| formula | system | method | remark | result |
|---|---|---|---|---|
| a-Ga-Zn-O (cation ratio Ga:Zn = 1:2) | O atom (bonded to 2 Ga and 1 Zn; 2.89 Å from the defect) at an O vacancy (charge 0; the missing O was bonded to 2 Ga and 2 Zn; nearest metals Ga at 1.6 Å, Ga at 1.7 Å, Zn at 2.6 Å, Zn at 2.8 Å and Zn at 3.3 Å) | r2SCAN | such values missed their lab check; a learned potential made the glass; includes a lasting rearrangement of the glass | ¹⁷O quadrupole coupling constant (C_Q) 4.49 MHz; electric-field-gradient (EFG) asymmetry η 0.87 |
| reduced-density amorphous InGaZnO4 (ρ = 5.53 g cm⁻³) | O atom (bonded to 2 In and 1 Ga; 2.54 Å from the defect) at an O vacancy holding one H (charge +1; as H on metal; the missing O was bonded to 1 In, 1 Ga and 1 Zn; nearest metals Ga at 1.7 Å, Zn at 2.0 Å, In at 2.3 Å, Ga at 2.8 Å and Ga at 3.3 Å) | r2SCAN | such values missed their lab check; a learned potential made the glass; includes a lasting rearrangement of the glass | ¹⁷O quadrupole coupling constant (C_Q) 5.89 MHz; electric-field-gradient (EFG) asymmetry η 0.27 |
| amorphous In-Ga-Zn oxide (In:Ga:Zn = 2:2:1) | O atom (bonded to 2 In and 1 Ga at 1.84 to 2.20 Å), defect-free, quenched sample 3 | LAK on r2SCAN geometries | such values missed their lab check; a learned potential made the glass | ¹⁷O quadrupole coupling constant (C_Q) 4.97 MHz |
| In-Ga-Zn oxide (amorphous, 2:1:1 metal atomic ratio) | O atom (bonded to 2 In, 1 Ga and 1 Zn; to 1 In, 1 Ga and 1 Zn without the defect; 3.57 Å from the defect) at an O vacancy holding one H (charge -1; as H on metal; the missing O was bonded to 2 In and 2 Zn; nearest metals Zn at 1.5 Å, Zn at 2.1 Å, In at 2.5 Å, In at 2.5 Å and In at 2.9 Å) | HSE06 on r2SCAN geometries | such values missed their lab check; a learned potential made the glass; it may ionize in a larger cell; metals trap two of the electrons, and in HSE06 such forms are almost never as stable as charge +1; includes a lasting rearrangement of the glass | ¹⁷O quadrupole coupling constant (C_Q) -3.20 MHz |
| a-In-Ga-O (cation ratio In:Ga = 1:1) | O atom (bonded to 1 In and 2 Ga; 3.20 Å from the defect) at an O vacancy (charge 0; the missing O was bonded to 1 In and 2 Ga; nearest metals Ga at 1.6 Å, In at 2.2 Å, Ga at 3.1 Å, Ga at 3.7 Å and In at 3.8 Å) | r2SCAN | such values missed their lab check; a learned potential made the glass | ¹⁷O quadrupole coupling constant (C_Q) -5.45 MHz; electric-field-gradient (EFG) asymmetry η 0.86 |
| In-Ga-Zn oxide (amorphous, 2:1:3 metal atomic ratio) | O atom (bonded to 1 Ga and 3 Zn; 2.43 Å from the defect) at interstitial H (charge -1; as H on metal; nearest metals Ga at 1.7 Å, Zn at 2.0 Å, Zn at 2.4 Å, Zn at 2.8 Å and Zn at 3.2 Å) | HSE06 on r2SCAN geometries | such values missed their lab check; a learned potential made the glass; usually not the lowest form at this charge; the sign means little, as η is near 1 | ¹⁷O quadrupole coupling constant (C_Q) 2.81 MHz |
| In-Ga-Zn oxide (amorphous, 2:1:2 metal atomic ratio) | O atom (bonded to 2 In, 1 Ga and 1 Zn; 3.13 Å from the defect) at an O vacancy holding one H (charge -1; as H on metal; the missing O was bonded to 3 In and 1 Ga; nearest metals Ga at 1.6 Å, In at 2.2 Å, In at 2.4 Å, In at 2.5 Å and Ga at 3.4 Å) | LAK on r2SCAN geometries | such values missed their lab check; a learned potential made the glass; the structure isn't a minimum in HSE06; it may ionize in a larger cell; metals trap two of the electrons, and in HSE06 such forms are almost never as stable as charge +1 | ¹⁷O quadrupole coupling constant (C_Q) -2.68 MHz |
| amorphous In-Ga-Zn oxide (In:Ga:Zn = 1:4:1) | O atom (bonded to 1 In, 1 Ga and 2 Zn at 1.88 to 2.14 Å), defect-free, quenched sample 1 | LAK on r2SCAN geometries | such values missed their lab check; a learned potential made the glass | ¹⁷O quadrupole coupling constant (C_Q) -1.04 MHz |
| a-In-Zn-O (cation ratio In:Zn = 2:1) | O atom (bonded to 2 In and 2 Zn at 1.98 to 2.21 Å), pristine structure from quench run 2 | r2SCAN with semicore states | such values missed their lab check; a learned potential made the glass | ¹⁷O quadrupole coupling constant (C_Q) -3.11 MHz |
| a-In-Ga-O (cation ratio In:Ga = 3:1) | O atom (bonded to 3 In and 1 Ga; to 4 In without the defect; 3.76 Å from the defect) at an O vacancy (charge +2; the missing O was bonded to 3 In and 1 Ga; nearest metals Ga at 1.9 Å, In at 2.3 Å, In at 2.5 Å, In at 2.5 Å and In at 3.4 Å) | r2SCAN | such values missed their lab check; a learned potential made the glass; includes a lasting rearrangement of the glass | ¹⁷O quadrupole coupling constant (C_Q) 3.59 MHz; electric-field-gradient (EFG) asymmetry η 0.48 |
| In-Ga-Zn oxide (amorphous, 1:2:1 metal atomic ratio) | O atom (bonded to 2 Ga and 1 Zn at 1.91 to 1.98 Å), pristine structure from quench run 1 | LAK on r2SCAN geometries | such values missed their lab check; a learned potential made the glass | ¹⁷O quadrupole coupling constant (C_Q) 3.29 MHz |
| amorphous In2O3 | O atom (bonded to 3 In at 2.11 to 2.14 Å), defect-free, quenched sample 2 | LAK on r2SCAN geometries | such values missed their lab check; a learned potential made the glass | ¹⁷O quadrupole coupling constant (C_Q) 4.64 MHz |